First-principles data

Formula; Space group; Case; Theory; Remark; Result
InB2P2Sb; #156; at the lattice parameters of GaB2P2Sb; vdW-DF3-opt2; -; density of states within about 0.2 eV of the Fermi level 0.161 states/eV per atom
Cu5Nb; #216; -; SCAN+rVV10; -; density of states within about 0.2 eV of the Fermi level 0.443 states/eV per atom
Ti3FeAl4; P4/mmm; on the lattice of Mn3FeAl4; MS-B86bl; doubtful: a control may not isolate what it is meant to, or may not be quite as described; density of states within about 0.2 eV of the Fermi level 0.670 states/eV per atom
anti-CdI2-type Ti2O; #164; uniaxial strain ε = +2% along [1-100]; PBEsol; -; "density of states within about 0.2 eV of the Fermi level 0.364 states/eV per atom; mean Fermi velocity 3.587 10⁵ m/s; energy relative to the unstrained cell 3.866 meV/atom; uniaxial stress, positive in tension 5.238 GPa"
ordered SnSi1.5Ge0.5C2; #160; at 3 GPa; r2SCAN; -; density of states within about 0.2 eV of the Fermi level 0.097 states/eV per atom
RuTiCN; #164; -; revTPSS; -; density of states within about 0.2 eV of the Fermi level 0.635 states/eV per atom
L12 Pt3Ag; Pm-3m; +1.6% biaxial strain in the (001) plane; r2SCAN; -; "density of states within about 0.2 eV of the Fermi level 0.880 states/eV per atom; mean Fermi velocity 4.323 10⁵ m/s; energy relative to the unstrained cell 4.415 meV/atom; mean in-plane stress, positive in tension 2.538 GPa"
Al4Cu2Pt; #65; -; r2SCAN; -; "density of states within about 0.2 eV of the Fermi level 0.178 states/eV per atom; shear modulus (Hill average) 76.90 GPa; Young's modulus (Hill average) 195.3 GPa; Poisson's ratio (Hill average) 0.270; longitudinal speed of sound in a polycrystal 5.896 km/s; transverse speed of sound in a polycrystal 3.309 km/s"
CuCaO2; #123; -; rMS-RPBEl; -; "density of states within about 0.2 eV of the Fermi level 0.175 states/eV per atom; mean Fermi velocity 6.819 10⁵ m/s"
ZnTi2N MAX phase; -; uniaxial strain ε = +1.2% along [1-100]; r2SCAN; -; "density of states within about 0.2 eV of the Fermi level 0.468 states/eV per atom; energy relative to the unstrained cell 1.524 meV/atom; uniaxial stress, positive in tension 3.346 GPa"
MoZrGe4; #65; -; r2SCAN; -; "density of states within about 0.2 eV of the Fermi level 0.364 states/eV per atom; Drude plasma energy (mean over directions) 4.883 eV; resistivity times mean free path, ρλ (mean over directions) 14.56 10⁻¹⁶ Ω m²"
GaCuNiLa; #160; uniaxial strain ε = +3% along [1-100]; PBEsol; -; "density of states within about 0.2 eV of the Fermi level 0.705 states/eV per atom; mean Fermi velocity 3.904 10⁵ m/s; energy relative to the unstrained cell 5.539 meV/atom; uniaxial stress, positive in tension 3.185 GPa"
Al2CoY; #63; -; r2SCAN+SOC; -; density of states within about 0.2 eV of the Fermi level 0.720 states/eV per atom
Ni2VHfGe4; #99; at the lattice parameters of HfTiNi2Ge4; HSE06; doubtful: the cells may be in different spin or electronic states, so their differences needn't come from the stated change; density of states within about 0.2 eV of the Fermi level 0.322 states/eV per atom
Ti2Se; #194; -3.6% (0001) biaxial strain; PBEsol; -; "density of states within about 0.2 eV of the Fermi level 0.503 states/eV per atom; energy relative to the unstrained cell 29.88 meV/atom; mean in-plane stress, positive in tension -8.464 GPa"
Co2MnMg; #123; -2.25% (001) biaxial strain; r2SCAN+SOC; -; "density of states within about 0.2 eV of the Fermi level 0.784 states/eV per atom; largest spin moment on one atom 2.569 μB; largest orbital moment on one atom, in size 0.019 μB"